Formula & System & Functional & Remark & E$_{a}$,app (from the gas-phase reactant) [eV] \\
\hline
Si$_{3}$H$_{8}$(ads) → SiH$_{3}$SiH$_{2}$SiH$_{2}$(ads) + H(ads) over F-precovered (12.3 per nm²) Ru/Si-terminated RuSi(110) of the CsCl type & 0.97 nm² surface supercell & rev-vdW-DF2 & this method missed its lab check on clean surfaces' barriers; the layer has a lower arrangement that the search missed; the surface itself rearranges; counts from the reactant's rearranged layer; may include a further rebuilding of the surface & -0.91 \\